GFN1-xTB (tight binding) gives Ag<sub>2</sub>ClI (P3m1) (remark: without LO-TO splitting) an ω<sub>max</sub>(Γ) of 192 cm-1. LDA+SOC gives rock-salt stannous selenide (Fm-3m) (remark: without LO-TO splitting) an ω<sub>max</sub>(Γ) of 54 cm-1.